TiN(111) capped by 1 ML O in the next-layer N positions, with one in three O bearing H, reaction O-H* + Hf(NMe2)4 → O-Hf(NMe2)3* + HNMe2 (Hf(NMe2)4 = tetrakis(dimethylamido)hafnium) at a full inhibitor layer of 3-hexyne (bound by hexyne + H* → C6H11*; 3.1 per nm²), supercell area of 1.62 nm² by optB88-vdW//r2SCAN+rVV10 (remark: not checked against measurements; from a constrained structure, not a true saddle) => apparent activation energy relative to the separated reactants 4.99 eV, activation energy from the adsorbed state 5.89 eV
bare Cu(111), reaction [C6H5N]H* + Ta(NMe2)5 → [C6H5N]Ta(NMe2)4* + HNMe2 (Ta(NMe2)5 = pentakis(dimethylamido)tantalum) at a full inhibitor layer of aniline (bound by aniline → C6H6N* + ½ H2; 5.4 per nm²), 1.48 nm² cell by r2SCAN+rVV10 (remark: not checked against measurements; a lower path may exist; an inhibitor lifts off the surface, over an unknown barrier; from a constrained structure, not a true saddle; includes a rearrangement of the surface; its electronic state is in doubt) => apparent activation energy relative to the separated reactants 7.42 eV, activation energy from the adsorbed state 8.05 eV